Computed values

A defect pair of carbon incorporated on the oxygen sublattice and boron incorporated on the silicon sublattice in α-quartz SiO2 (charge +1, atom: O with 1 C at 1.28 Å and 1 Si at 1.76 Å, 1.3 Å from the defect) was studied in r2SCAN meta-GGA, where its Bader charge of O (ground state) equals -1.30 e and its change in the Bader charge of O (from the perfect crystal) equals 0.32 e.
C on Al's site next to N on O's site in alpha-Al2O3 in R-3c (charge 0) was studied in r2SCAN meta-GGA, where its Bader charge of O (mean over 2 atoms 1.8 Å from the defect's centre) equals -1.40 e, its Bader charge of Al (one atom 2.3 Å from the defect's centre) equals 2.50 e, its Bader charge of Al (mean over 2 atoms 2.5 Å from the defect's centre) equals 2.50 e, its Bader charge of O (mean over 2 atoms 2.6 Å from the defect's centre) equals -1.67 e, its Bader charge of O (mean over 2 atoms 2.7 Å from the defect's centre) equals -1.64 e and its Bader charge of O (one atom 2.8 Å from the defect's centre) equals -1.68 e.
A surface O atom (bonded to 3 Sn; 2.2 Å below the surface's top heavy atom; one of 6 alike) of hydroxylated rutile SnO2(110), with 4.7 terminal OH and 4.7 bridging OH per nm² was studied in r2SCAN on r2SCAN+rVV10 geometries, where its Bader charge of O (ground state) equals -1.29 e and its Bader charge of O (with the core hole, counting its charge) equals -0.80 e.
A defect pair of nitrogen in an interstitial position and tin incorporated on the hafnium sublattice in monoclinic HfO2 in P21/c (net charge +3 e) was studied in r2SCAN meta-GGA, where its Bader charge of O (one atom 3.3 Å from the defect's centre) equals -1.33 e, its Bader charge of Hf (one atom 3.3 Å from the defect's centre) equals 2.67 e, its Bader charge of O (one atom 3.4 Å from the defect's centre) equals -1.32 e, its Bader charge of Hf (one atom 3.5 Å from the defect's centre) equals 2.67 e, its Bader charge of Hf (mean over 2 atoms 3.6 Å from the defect's centre) equals 2.65 e and its Bader charge of O (one atom 3.7 Å from the defect's centre) equals -1.28 e.